DFT results

Crystal & Space group & Case & Method & ΔEf [eV] \\
\hline
trigonal Ba₈Nb₇O₂₄ & P3m1 & point defect v_O×, O-rich & r2SCAN & 4.86 \\